First-principles data

Cu on Ta's site in Ta4N5 (space group I4/m) (rich limits set by the pure elements or spontaneous vacancies, ignoring other compounds) was studied in DFT (r2SCAN) (remark: not checked against measurements), where its Cu impurity formation energy in the Ta-rich limit, referenced to bulk Cu equals 3.31 eV and its Cu impurity formation energy in the N-rich limit, referenced to bulk Cu equals 1.35 eV.

a cubic-derived (Fm-3m) ZrO2 (111) film with 5 layers of metal ions and vacuum on both sides (bare, held to its symmetry) was studied in r²SCAN+rVV10 (remark: not checked against measurements; keeps its phase only while its symmetry is held; the k-mesh can miss a band edge), where its depth of the bulk conduction band minimum below the mean vacuum level of the two faces equals 3.31 eV.

Within transition-state theory on rev-vdW-DF2//r²SCAN+rVV10, the reaction [C2H5S]* + Hf(NMe2)4 → NMe2* + [C2H5S]Hf(NMe2)3 (Hf(NMe2)4 = tetrakis(dimethylamido)hafnium) at a full inhibitor layer of ethanethiol (bound by EtSH → C2H5S* + ½ H2; 6.1 per nm²), less one molecule per cell, on clean Cu(111) (1.48 nm² cell, gas at 10 Pa) (remark: not checked against measurements; from a constrained structure, not a true saddle; with estimated vibrations) is found to have a log10 of the net rate per site in s⁻¹ at 150 °C, for this reaction in the absence of competing ones of -25.0, a log10 of the net rate per site in s⁻¹ at 250 °C, for this reaction in the absence of competing ones of -21.3 and a log10 of the net rate per site in s⁻¹ at 350 °C, for this reaction in the absence of competing ones of -18.7.

cubic NiAl (nickel monoaluminide) (space group Pm-3m, No. 221) (in compression along [111], other stresses relaxed) was studied in DFT (r2SCAN), where its relative volume change at 0.8% compressive strain equals -0.5 %, its relative volume change at 2% compressive strain equals -1.2 %, its relative volume change at 4% compressive strain equals -2.5 %, its relative volume change at 6% compressive strain equals -3.7 %, its relative volume change at 8% compressive strain equals -5.0 % and its relative volume change at 10% compressive strain equals -6.3 %.

Within ωB97M-V/SMD//B3LYP-D4 with no outer waters, aqueous [HfCl2(OH)4]²⁻ (octahedral, singlet) is found to have a Wiberg bond order of the Hf–Cl bond of 0.51, a smallest Hf–O(hydroxide) Wiberg bond index (WBI) of 0.70 and a largest Hf–O(hydroxo) Wiberg bond index of 0.75.

Sn on B's site beside Cl on N's site in free-standing monolayer h-BN was studied in r²SCAN+rVV10 with spin–orbit coupling (remark: the conduction band edge is a weakly bound state; such values missed their lab check), where its (0/+) thermodynamic transition level below the conduction band edge equals 4.51 eV and its (-/0) thermodynamic transition level below the conduction band edge equals 2.15 eV.

the reaction Rh(C2H4)2(Cp)* → Rh(cyclo[CCHCHCHCH])(C2H4)2* + H* on Si-terminated MnP-type RhSi(011) (axes b < a < c) was studied in optB88-vdW//rev-vdW-DF2 (remark: this method puts whole depositions too far uphill), where its reaction energy for separately adsorbed reactants and products equals -0.95 eV.

A C atom (in CH3; bonded to 3 H, and to 3 Mo of the surface) of the adsorbed product of the step Pt(MeCp)Me3 → Pt(MeCp)Me2* + Me* on clean Mo(110) (coverage 0.89 per nm²) was studied in r²SCAN+rVV10 (remark: the product may have lower forms), where its shortest C-H bond distance equals 1.10 angstrom, its maximum C–H bond length equals 1.13 angstrom, its shortest adsorbate–surface C–Mo distance equals 2.34 angstrom, its d_max(C–Mo) to the surface equals 2.39 angstrom and its height above the topmost non-hydrogen atom of the adsorbate-free surface equals 1.8 angstrom.

Within rev-vdW-DF2, the release of one mole of NiC6H5O gas from 1/2 mol of crystalline Ni2(C5H5)2(CO)2 (molecular crystal, space group P-1, 4 formula units per primitive cell, an ordered model of a disordered crystal) (remark: this method missed its lab check on differences between like compounds; this functional's sublimation energies depend on the pseudopotentials) is found to have a static-lattice sublimation energy of 175.6 kJ mol⁻¹ and a sublimation enthalpy at 298 K from the static energy with a −2RT correction of 170.6 kJ mol⁻¹.

Within HISS, a complex of germanium at the silicon position and a nitrogen vacancy (Ge_Si–V_N) in beta-trisilicon tetranitride (on the N site with 3 Si neighbours at a mean 1.74 Å, net spin 0 μB at charge -1 and 1 μB at charge -2, in a metastable form at charge -1) (remark: this method missed its lab check) is found to have a (2-/-) thermodynamic transition level above the valence band edge of 5.31 eV and a (2-/-) thermodynamic transition level below the conduction band edge of 1.31 eV.

antipolar orthorhombic (Pbca) ZrO2 with La on 6.25% of the cation sites and Ta on 6.25% of the cation sites (stress-free, one quasi-random Zr28La2Ta2O64 cell) was studied in DFT (r2SCAN) (remark: not checked against measurements), where its relative energy with respect to the ferroelectric Pca2_1 phase equals -10.1 meV per formula unit.

Within DFT (r2SCAN), silicon substituted for scandium at the coincidence interface of Al3Sc(111) and oxygen-terminated alpha-quartz SiO2(0001) (substituting for Sc 3.1 Å from the interface plane, one solute atom per 0.87 nm², matched at 3:4 surface cells, rotated by 30°, SiO2 strained by 1.7% and 1.7%) (remark: not checked against measurements; an idealized interface, with no sites tried inside the SiO2; the partner has distorted; a lower structure may exist) is found to have a solute binding energy relative to a substitutional site in bulk Al3Sc, negative if bound of -0.71 eV.